Calculated properties

[PBE] ZrTiGe2Se8 (No. 71): ΔEf = -0.51 eV atom⁻¹
[PET-OMat-S (machine-learned potential)] ordered Ge0.125Si0.875 (No. 215): ΔEf = 0.01 eV atom⁻¹